According to PBEsol, Ni2AuCuIn8 (P422) has a density of states within about 0.4 eV of the Fermi energy of 0.426 states/eV per atom. At the PET-MAD-S 1.6 (machine-learned potential) level, hexagonal InZnY (P-62m) shows a lowest zone-center optical phonon frequency (negative if imaginary) of 67.98 cm⁻¹. According to LDA, Hf4AlC2Te (P-6m2) has a calculated energy band gap of 0.00 eV. According to r2SCANh, trigonal PtNa2C6N6 (P-31m) (biaxially strained by +1.5% in the (0001) plane) has a calculated energy band gap of 6.88 eV. At the r2SCAN level, rhombohedral ZnCd5MgTe7 (R3m) (uniaxial [11-20] strain of +2%) shows an electron effective mass m* of 0.11 mₑ. As measured, CrCl3 (vacancy-ordered CdCl2 type) has an ordered moment of 3 μB (for Cr). At the BEEF-vdW level, CrCl3 (Pm-3m) (remark: not the ground state) shows a density of states within about 0.2 eV of the Fermi energy of 1.202 states/eV per atom, an average vF of 1.263 10⁵ m/s, a spin polarization near EF of 83.53 % and a maximum local spin moment of 2.881 μB. According to HSE06, trigonal PtSnWS6 (P3m1) (lattice fixed to that of VSnPtS6) has a density of states within about 0.2 eV of the Fermi energy of 0.118 states/eV per atom. At the LDA level, orthorhombic PbMg3H2 (Cmcm) shows a density of states within about 0.4 eV of the Fermi energy of 0.128 states/eV per atom.